1. MgTe in F-43m: DD-r2SCANH calculated band-gap energy 3.9 eV [measured: band gap = 3.4 eV (zincblende, direct, low temperature)]
2. YHSe2 in P21/m: r2SCAN+D3(BJ) average electron effective mass 1.09 m0
3. NbMo2Cu in P4/mmm: HSE06 hybrid DFT formation energy from the elements 0.2 eV per atom
4. TiNbMo4 in F-43m: MACE-MPA-0 (machine-learned potential) Hill-averaged shear modulus GH 72.55 GPa, polycrystalline Young's modulus (Hill) 195.1 GPa, C11 278.5 GPa, C12 174.8 GPa, C44 90.85 GPa, Voigt-Reuss-Hill Poisson ratio ν_VRH 0.345
5. MgPbSn4Se6 in P2/m: DFT-LDA formation energy from the elements -0.5 eV per atom
6. Ga2Al3P5 in I-4m2, at a pressure of 3 GPa: HISS (remark: without LO-TO splitting) highest Γ-point phonon frequency 510 1/cm
7. ScInAuAl in Pmmm: GGA-PBEsol (remark: without LO-TO splitting) highest Γ-point phonon frequency 284 1/cm
8. Cu2GeS3 in Cmc21: PET-MAD-S 1.6 (machine-learned potential) atomic volume 18 Å³/atom
9. Ga2Al2N3As in Cm: MACE-MPA-0 (machine-learned potential) lowest zone-center optical phonon frequency (negative if imaginary) 110.8 1/cm
10. In2Ga2As3Sb in R3m: PET-OMAD-S (machine-learned potential) lowest zone-center optical phonon frequency (negative if imaginary) 34.53 1/cm
11. zinc-blende SiGe in F-43m: MS2 atomic volume 21 Å³/atom
12. K2ThSnS4 in P2/m: r2SCAN+SOC calculated direct gap Eg,dir 1.903 eV